AgAl (space group P-6m2)
functional: PBEsol
formation energy from the elements: -0.08 eV per atom

InGa3N4 (space group Amm2), neutral N vacancy (next to 3 Ga and 1 In), under -0.5% of biaxial strain in the (010) plane ({110} on the underlying cubic axes), 32-atom cell
functional: PBE
remark: doubtful
total spin magnetic moment of the cell: 0.336 μ_B
largest atomic spin magnetic moment: 0.037 μ_B

SnGeS₂ (space group Cm), (010)-oriented surface, 5.9 Å film
functional: HSE06@PBE
VBM depth below vacuum: 4.57 eV

NbMo intermetallic (space group Cmmm), under -1.5% of biaxial strain in the (100) plane
functional: PBE
near-Fermi-level density of states (DOS, window half-width ≈ 0.4 eV): 0.643 states/eV per atom